## FeTiB<sub>2</sub> in No. 14
r2SCAN meta-GGA results
mean distance from the Fe site to its 7 nearest neighbours: 2.275 Å